Simulation summary

PtNiCu2 in C2/m, monoclinic, under 3 GPa | DFT-PBE | distance from nickel to the furthest atom in its first coordination sphere 2.662 angstrom | relative volume change -1.562 %
Fe3CoPdNi in Cm, monoclinic, uniaxially strained by +2.4% along [001] | DFT-PBEsol | distance from nickel to the furthest atom in its first coordination sphere 2.706 angstrom | average transverse strain -0.825 %
FeCoPdNi in Pmmm, orthorhombic, under biaxial strain of -1.5% in the (100) plane | DFT-PBEsol | distance from nickel to the furthest atom in its first coordination sphere 2.567 angstrom | out-of-plane strain normal to (100) 1.788 %
PdNi7Ge7Si in Pm, monoclinic, under biaxial strain of +1.6% in the (001) plane | DFT-PBE (remark: doubtful) | distance from nickel to the furthest atom in its first coordination sphere 2.947 angstrom
CoPt2Ni in Pmmm, orthorhombic, under biaxial strain of -1.5% in the (001) plane | DFT-PBEsol | distance from nickel to the furthest atom in its first coordination sphere 2.700 angstrom | out-of-plane strain normal to (001) 1.185 %
NiSbTe4 in P2/m, monoclinic, uniaxially strained by +1.6% along [100] | PBE+D3(BJ) | distance from nickel to the furthest atom in its first coordination sphere 2.654 angstrom
NiAl2 in Immm, orthorhombic, under biaxial strain of -0.8% in the (001) plane | DFT-PBE | distance from nickel to the furthest atom in its first coordination sphere 2.762 angstrom | out-of-plane strain normal to (001) 0.869 %
PdNiGe2 in P21/c, monoclinic, under biaxial strain of +3% in the (001) plane | DFT-PBE | distance from nickel to the furthest atom in its first coordination sphere 3.021 angstrom | out-of-plane strain normal to (001) -3.665 %
NiPS3 (nickel phosphorus trisulfide) in C2/m, monoclinic, under biaxial strain of -0.75% in the (001) plane | rVV10 | distance from nickel to the furthest atom in its first coordination sphere 2.458 angstrom | out-of-plane strain normal to (001) 0.365 %
Ni2PAs in C2/m, monoclinic, under 8 GPa | DFT-PBEsol | distance from nickel to the furthest atom in its first coordination sphere 2.541 angstrom | relative volume change -4.234 %
Fe2PtNi in Cmmm, -2% uniaxial strain along [001] | DFT-PBE | distance from nickel to the furthest atom in its first coordination sphere 2.623 angstrom | average transverse strain 0.471 %
Ni8GeSi7 in Cm, monoclinic, under biaxial strain of -1% in the (001) plane | DFT-PBEsol | distance from nickel to the furthest atom in its first coordination sphere 2.738 angstrom | out-of-plane strain normal to (001) 0.860 %
MnP-type NiSi in Pnma, at 4 GPa | DFT-PBEsol | distance from nickel to the furthest atom in its first coordination sphere 2.643 angstrom | relative volume change -2.057 %
Co3NiSi8 in C2/m, monoclinic, uniaxially strained by -1.2% along [001] | DFT-PBE | distance from nickel to the furthest atom in its first coordination sphere 2.352 angstrom | average transverse strain 0.392 %
NiPt3Si4 in Pm, monoclinic, under biaxial strain of -2.4% in the (001) plane | DFT-PBE | distance from nickel to the furthest atom in its first coordination sphere 2.905 angstrom | out-of-plane strain normal to (001) 2.613 %
FePtPdNi in Pmmm, orthorhombic, under 4 GPa | DFT-PBE | distance from nickel to the furthest atom in its first coordination sphere 2.709 angstrom | relative volume change -1.954 %